Calculated properties

1. amorphous SiCN:H with a hydrogen content of 21 at.% (simulation cell Si46N32C26H28), one Kr atom, most favorable site in one cell, center to nearest glass atom 2.08 Å before insertion, shortest contact after insertion 2.63 Å for Kr–H, no thermal motion: r²SCAN+rVV10 (remark: the glass is a bond-switching model; bonds of the glass change) net charge on the Kr atom by Bader partitioning 0.00 e, greatest distance moved by any atom of the glass 1.45 Å, strain energy E_strain of the host glass 0.06 eV